First-principles data

At the PBEsol level, the (001) surface plane of MnP-type CrP (8.8 Å thick layer) (remark: doubtful) shows a N(E) within ~0.2 eV of EF of 1.108 states/eV per atom.
According to PBE, the (110) surface plane of white tin (Sn) (8.4 Å thick layer) has a N(E) within ~0.2 eV of EF of 0.701 states/eV per atom.
At the PBE level, the (001) surface plane of C11b MoSi2 (11.7 Å thick layer) shows a N(E) within ~0.2 eV of EF of 0.327 states/eV per atom.
At the PBEsol level, rhombohedral LaCuO3 shows a N(E) within ~0.2 eV of EF of 0.269 states/eV per atom.
According to LDA, the (11-20) surface of Si2CGe (R3m) (5.1 Å film) has a N(E) within ~0.2 eV of EF of 0.313 states/eV per atom.
At the PBEsol level, MnCoAs (Pmm2) shows a N(E) within ~0.2 eV of EF of 0.637 states/eV per atom, an electron spin polarization in an energy window around EF of -48.25 % and a maximum local spin moment of 2.699 Bohr magnetons.
According to LDA, a free-standing 2D crystal of ZrTiSe4 (P2/m) (layer count 1) (remark: doubtful) has a N(E) within ~0.2 eV of EF of 0.181 states/eV per atom.
According to LDA, a slab model of the (111) surface of Ag (roughly 9 Å in thickness, outermost Ag sites occupied by Pd) has a N(E) within ~0.2 eV of EF of 0.542 states/eV per atom.
According to PBEsol, the (100) surface of TiMo5 (P2/m) (8.2 Å film) has a N(E) within ~0.2 eV of EF of 0.955 states/eV per atom.
According to PBE, the (11-20) surface plane of hcp Pt (9.7 Å thick layer) (remark: doubtful) has a N(E) within ~0.2 eV of EF of 1.662 states/eV per atom.
According to PBE+D3(BJ), a free-standing 2D crystal of orthorhombic Ta2NiSe5 (layer count 1) has a N(E) within ~0.2 eV of EF of 0.211 states/eV per atom.
According to PBE, the (110) surface plane of ScVMnCo (P4mm) (8.3 Å thick layer) (remark: doubtful) has a N(E) within ~0.2 eV of EF of 1.097 states/eV per atom.
At the PBE level, the (110) surface plane of IrPt3 (P4/mmm) (4.0 Å thick layer) shows a N(E) within ~0.2 eV of EF of 1.409 states/eV per atom.
According to PW91, AuZn (P63/mmc) has a N(E) within ~0.2 eV of EF of 0.255 states/eV per atom and an average Fermi velocity of 10.79 10⁵ m/s.
At the PBE level, the (11-20) surface plane of NiCoO2 (R-3m) (8.3 Å thick layer) shows a N(E) within ~0.2 eV of EF of 0.657 states/eV per atom.
At the PBE+D3(BJ) level, NaTl (Pm-3m) shows a N(E) within ~0.2 eV of EF of 0.535 states/eV per atom and an average Fermi velocity of 9.717 10⁵ m/s.
At the rev-vdW-DF2 level, the (110) surface plane of W (6.7 Å thick layer) shows a N(E) within ~0.2 eV of EF of 0.893 states/eV per atom.
At the PBE level, the (010) surface plane of CoNiGeSi (Pmn2_1) (10.5 Å thick layer) shows a N(E) within ~0.2 eV of EF of 0.757 states/eV per atom.
According to LDA, the (010) surface plane of Fe2CoNi (Cm) (7.5 Å thick layer) has a N(E) within ~0.2 eV of EF of 1.036 states/eV per atom, an electron spin polarization in an energy window around EF of -70.38 % and a maximum local spin moment of 2.970 Bohr magnetons.
At the r2SCAN level, the (110) surface plane of α-Ca (17.4 Å thick layer) shows a N(E) within ~0.2 eV of EF of 1.210 states/eV per atom.
At the PBEsol level, a (110) film of Ti2HgSn (about 7 Å thick ({101} on the underlying tetragonal axes)) shows a N(E) within ~0.2 eV of EF of 1.330 states/eV per atom.
At the PBEsol level, the (100) surface of Pd2GeSi (Pmn21) (5.2 Å film) (remark: doubtful) shows a N(E) within ~0.2 eV of EF of 0.364 states/eV per atom.
At the PBE level, SnGe2 (P-3m1) shows a N(E) within ~0.2 eV of EF of 0.155 states/eV per atom.
According to LDA, the (111) surface plane of Ru (Fm-3m) (8.8 Å thick layer) has a N(E) within ~0.2 eV of EF of 1.708 states/eV per atom.